Calculated properties

- Cd₃ZnHgSe₃Te₂ (#8): HSE (remark: doubtful: it includes the strain energy of another functional's geometry) mixing energy relative to Cd₃Zn₂Se₃Te₂ and Cd₃Hg₂Se₃Te₂ in the Cm structure -1.556 meV per atom